Calculated properties

Calculations on a Cl atom (bonded to Nb, and to Al of the surface; one of 3 alike) of intact adsorbed NbCl5 on clean α-Al2O3(0001) (coverage 0.73 per nm²) with r2SCAN ΔSCF on r2SCAN+rVV10 geometries (remark: its lab check passed, but had no case like this; at best metastable, as a reacted form is lower) yield a core-level Cl 2p3/2 binding energy (from the vacuum level of the adsorbate-free surface, calibrated to one measured line) of 204.64 eV.
With HSE06 on r2SCAN geometries, we obtain for a Ga atom (bonded to 4 O; 2.93 Å from the defect) at an O vacancy (charge +2; the missing O was bonded to 2 Ga and 1 Zn; nearest metals Ga at 2.1 Å, Ga at 2.5 Å, Zn at 2.6 Å, Ga at 2.9 Å and Ga at 3.3 Å) in amorphous Ga-Zn oxide (Ga:Zn = 5:1) (remark: such values missed their lab check; a learned potential made the glass; includes a lasting rearrangement of the glass) a quadrupole coupling C_Q of ⁷¹Ga of 13.6 MHz.
Calculations on Fe on Al's site in wurtzite AlN in P63mc (charge 0, spin 5/2, about C3v symmetry, nucleus: Al with 4 N at 1.89 to 1.90 Å, 4.97 Å from the atom with the most spin) with DD-PBE0 on HSE06 geometries yield a quadrupole coupling eQVzz/h of ²⁷Al of 1.90 MHz and a net spin on the atom (in its Voronoi cell) of 0.001 electrons.
Calculations on the Mg_{Si}-B_{Si} complex in β-Si3N4 (in its lowest form at each charge) with r²SCAN (remark: not checked against measurements) yield a relaxation volume (charge -2, Fermi level at the valence band top) of 3.2 Å³ and a relaxation volume (charge -2, Fermi level at the conduction band bottom) of -1.4 Å³.